Computed values

Formula & System & Method & Remark & Result \\
\hline
bare W(110) & HfCl4 adsorbed on a full inhibitor layer of pinacolborane (bound by HBpin → BC6H12O2* + ½ H2; 2.7 per nm²), 1.48 nm² cell, gas at 10 Pa & transition-state theory on rev-vdW-DF2//r²SCAN+rVV10 & not checked against measurements; it binds more strongly between the inhibitors; rates may be too high at low temperature; with estimated vibrations & log10 of the equilibrium fractional coverage by the intact molecule, ignoring reactions (250 °C) -9.7 \\
dimerized Si(100)-(2×1) slab bearing one NH2 per dimer along one side of the row and one H per dimer along the other & reaction [C4H9S]* + Hf(NMe2)4 → NMe2* + [C4H9S]Hf(NMe2)3 (Hf(NMe2)4 = tetrakis(dimethylamido)hafnium) at a full inhibitor layer of butanethiol (bound by BuSH + NH2* → C4H9S* + NH3; 3.4 per nm²), surface cell area 1.18 nm², p = 10 Pa & transition-state theory on r²SCAN+rVV10 & not checked against measurements; with estimated vibrations & log10 of the net rate per site in s⁻¹, ignoring competing reactions (150 °C) -24.6; log10 of the net rate per site in s⁻¹, ignoring competing reactions (250 °C) -20.9; log10 of the net rate per site in s⁻¹, ignoring competing reactions (350 °C) -18.4 \\